r2SCAN gives trigonal Sr5Nb4O15 in P-3m1 a modulus of rigidity (G) of 57.3 GPa, an elastic modulus (E) of 150 GPa, a Poisson coefficient of 0.31, a mass per unit volume of 5.45 g/cc, a bulk modulus of 132 GPa and an A^U of 0.88. Experimentally, Sr5Nb4O15 (phase not stated) has a density of 5.49 g/cm³ (from XRD lattice parameters).

r2SCAN gives tetragonal BaZnGaAl2 in I4mm a CIELAB lightness L* of 81, a CIELAB a* of -3, a yellowness (b*) of 1 and a chroma in the CIE L*a*b* colour space of 3.